C5H6(ad) → C5H5(ad) + H(ad) on the (10-15) facet of Ru by RPBE//rev-vdW-DF2 (remark: not checked against measurements) -> reaction energy relative to isolated adsorbed species, without coadsorbate interactions -0.26 eV
the reaction Al(acac)(CH3)2* → Al(CH3)2* + acac* on Mo(110), acac: acetylacetonate by optB88-vdW//rev-vdW-DF2 (remark: this method puts whole depositions too far uphill) -> reaction energy relative to isolated adsorbed species, without coadsorbate interactions 0.38 eV